1. Li3Tl (space group Fm-3m): DFT (LDA) density of electronic states g(E) within roughly 0.2 eV on either side of the Fermi level 0.367 states/eV per atom, average electron speed at the Fermi level 8.853 10⁵ m/s